First-principles data

single Mn atom adsorbed on clean AlN(10-10) / transition-state theory on HSE06//r2SCAN+rVV10 with r2SCAN+rVV10's prefactor (remark: the same calculation in r2SCAN+rVV10 missed its lab check on barriers; the prefactor is assumed, and may be tenfold off) / single-path hopping rate in the second most favourable direction at 25 °C 1.4e-08 s⁻¹ / single-path hopping rate in the second most favourable direction at 100 °C 0.00016 s⁻¹ / single-path hopping rate in the second most favourable direction at 250 °C 7.3 s⁻¹ / single-path hopping rate in the second most favourable direction at 400 °C 2700 s⁻¹
a single Ru adatom on Cu(110) under 1.5% of biaxial tension / transition-state theory on r2SCAN+rVV10 (remark: not checked against measurements; the adatom is metastable, as it's lower once it enters or rearranges the surface) / single-path hopping rate in the second most favourable direction at 25 °C 1.8e-19 s⁻¹ / single-path hopping rate in the second most favourable direction at 100 °C 3.6e-13 s⁻¹ / single-path hopping rate in the second most favourable direction at 250 °C 5.4e-06 s⁻¹ / single-path hopping rate in the second most favourable direction at 400 °C 0.051 s⁻¹
Pd adatom on W(211) / transition-state theory on r2SCAN+rVV10 with PBEsol's prefactor (remark: this method missed its lab check on barriers; the program warned about an electronic state; the slab's magnetism may be an artefact) / single-path hopping rate in the second most favourable direction at 25 °C 2.8e-06 s⁻¹ / single-path hopping rate in the second most favourable direction at 100 °C 0.010 s⁻¹ / single-path hopping rate in the second most favourable direction at 250 °C 110 s⁻¹ / single-path hopping rate in the second most favourable direction at 400 °C 20000 s⁻¹
a single Si adatom on bare Si(100), with buckled dimers (p(2×2)) / transition-state theory on HSE06//r2SCAN+rVV10 with r2SCAN+rVV10's prefactor (remark: the same calculation in r2SCAN+rVV10 missed its lab check on barriers; probably depends on the cell's size) / single-path hopping rate in the second most favourable direction at 25 °C 3.9e-09 s⁻¹ / single-path hopping rate in the second most favourable direction at 100 °C 8.9e-05 s⁻¹ / single-path hopping rate in the second most favourable direction at 250 °C 8.2 s⁻¹ / single-path hopping rate in the second most favourable direction at 400 °C 4700 s⁻¹